Task: estimate the TPSS result for a neutral Si interstitial in Ge4SiC (space group I-4m2) (30-atom cell).
Answer: DOS within ~0.4 eV of E<sub>F</sub> 0.071 states/eV per atom

Q: What does HSE06 give for a (110) thin film of Co<sub>2</sub>AlSi (thickness ≈ 8 Å, indices referred to the ordered cell, Ga substituted for the outermost Al) (remark: doubtful)?
A: The vacuum work function is 4.66 eV.

Q: What does PBEsol give for Mn2Ni4Au2N (space group I4/mmm) (remark: not the ground state)?
A: The net spin moment is 0.91 μB per atom.

Q: What does SG4 give for the (101) surface of Sr2PdGa10 (space group I4/mmm) (12.9 Å film) (remark: doubtful: it includes the strain energy of another functional's geometry)?
A: The surface energy σ is 0.97 J m-2.

Task: estimate the r2SCAN+SOC result for Sc4SbS2 (space group P21/m).
Answer: DOS within ~0.4 eV of E<sub>F</sub> 0.547 states/eV per atom

Task: estimate the MS1 result for GeGa<sub>2</sub>Te<sub>4</sub> (space group I-4) (remark: doubtful).
Answer: electron band mass 0.43 m_0

Task: estimate the PET-OMat-S (machine-learned potential) result for a neutral nitrogen-site vacancy (VN) (next to 1 Cu) in La<sub>3</sub>CuN<sub>3</sub> (space group P4/mmm) (28-atom supercell, elemental reference states).
Answer: defect formation energy 2.84 eV

Task: estimate the r²SCAN result for Sb substituting for Se (site 1 of 2) in Ag2B2SSe3 (space group C2) (1 in 12).
Answer: cell spin magnetic moment 1 Bohr magnetons and maximum local spin moment 0.271 Bohr magnetons

Task: estimate the PET-OMat-S (machine-learned potential) result for Mg<sub>2</sub>Pd<sub>5</sub>PtB (space group I4mm).
Answer: B<sub>0</sub> 143 GPa

Q: What does r²SCAN give for a nitrogen-on-sulfur substitution (NS) (next to 4 Sc and 2 Sn) in Sc<sub>2</sub>SnS<sub>4</sub> (space group P4/mmm) (6.25% N doping)?
A: The lattice parameter along the a axis is 5.230 Å, the lattice constant c is 5.266 Å, the mean dopant-site bond length (CN = 6) is 2.402 Å and the ΔV/V (per-atom volumes) is -3.637 %.

Task: estimate the PBEsol result for cubic tantalum(IV) carbide.
Answer: DOS within ~0.4 eV of E<sub>F</sub> 0.310 states/eV per atom

Q: What does PET-OMat-S (machine-learned potential) give for Fe<sub>8</sub>Zn (space group I4/mmm)?
A: The G<sub>VRH</sub> is 60.39 GPa, the Hill-averaged Young's modulus is 154.7 GPa, the stiffness matrix element C11 is 165.5 GPa, the stiffness matrix element C12 is 100.8 GPa, the stiffness matrix element C13 is 90.88 GPa and the stiffness matrix element C33 is 163.1 GPa.

Task: estimate the r2SCAN+D3(BJ) result for HgTlF6 (space group P-1) (remark: doubtful: the average over energy may be far from the value at the Fermi level itself, and can even change the other way).
Answer: DOS within ~0.2 eV of E<sub>F</sub> 0.618 states/eV per atom

Q: What does PBEsol give for Ta2Nb2C3 (space group R-3m) (remark: doubtful: the cell is unstable against strain in DFT)?
A: The stiffness matrix element C11 is 495.3 GPa, the stiffness matrix element C12 is 210.8 GPa, the stiffness matrix element C13 is 157.8 GPa, the stiffness matrix element C33 is 504.1 GPa and the stiffness matrix element C44 is -126.5 GPa.

Task: estimate the LDA result for a two-dimensional crystal of Zr<sub>3</sub>TaTe<sub>8</sub> (space group R-3m) (1-layer slab).
Answer: vacuum work function 4.94 eV

Q: What does HSE06 give for a silver-on-vanadium substitution (Ag<sub>V</sub>) in VRh (space group P4/mmm) (1 out of 16)?
A: The substitutional energy is 1.65 eV.

Task: estimate the PBEsol result for CoCu<sub>3</sub>Ni (space group Cm).
Answer: atomic volume 10.9 Å³ per atom

Q: What does r2SCAN+rVV10+SOC give for Ge substituting for Al in AgAl4 (space group C2/m) (1 in 24)?
A: The DOS within ~0.4 eV of E<sub>F</sub> is 0.342 states/eV per atom.

Q: What does r2SCAN+rVV10 give for the Al<sub>2</sub>SbBi (110) surface (space group I-42d) (17.7 Å thick layer)?
A: The surface energy σ is 0.68 J m-2.

Q: What does SG4 give for the Bi<sub>2</sub>Si<sub>2</sub>O<sub>7</sub> (110) surface (space group C2/m) (11.1 Å thick layer)?
A: The E<sub>vac</sub> − E<sub>VBM</sub> is 6.11 eV.

Q: What does r²SCAN give for the CaAs<sub>2</sub> (010) surface (space group P2<sub>1</sub>/m) (5.7 Å thick layer)?
A: The E<sub>vac</sub> − E<sub>VBM</sub> is 3.83 eV.

Q: What does PBEsol give for MnFeGe (space group Pmmn)?
A: The ΔH<sub>f</sub> is -0.13 eV per atom.

Task: estimate the HSEsol result for the Co<sub>3</sub>Zn (10-10) surface (space group R-3m) (5.8 Å thick layer) (remark: doubtful: it includes the strain energy of another functional's geometry).
Answer: surface energy σ 2.05 J m-2

Q: What does r2SCAN+D3(BJ)-ATM give for a hafnium-on-tantalum substitution (HfTa) in double perovskite strontium yttrium tantalate (1 out of 4)?
A: The cell spin magnetic moment is 1 Bohr magnetons and the maximum local spin moment is 0.133 Bohr magnetons.